Computed values

According to rev-vdW-DF2, Te(SiMe3)2 adsorbed on bare Cu(111) (intact molecule, surface coverage 0.67 nm^-2) has a minimum Te-Cu distance between adsorbate Te and surface Cu of 2.71 angstrom.